Computed values

r2SCAN+rVV10 gives the reaction Si-H + HF → Si-F + H2 of one molecule with one Si-H bond in amorphous hydrogenated silicon carbonitride (a-SiCN:H) containing 39 at.% hydrogen (Si₃₆N₂₂C₂₈H₅₄ model) (cleavage of one 1.5 Å bond chosen for a low-lying transition state, between an attacked Si bonded to 1 H, 2 N and 1 C and a leaving H bonded to 1 Si) (remark: the glass is a bond-switching model) a ΔE_ZPE (free gas + empty glass → pre-reactive complex) of 0.06 eV and a zero-point vibrational energy correction to ΔE_rxn (from the separated molecule and glass, by-product taken out to the gas phase) of -0.14 eV.

PBEsol gives β-LiAl in Fd-3m (remark: not checked against measurements) an electron-phonon coupling strength λ of 0.276, a λ_tr of 0.311 and a logarithmically averaged phonon energy ħω_log of 19.9 meV.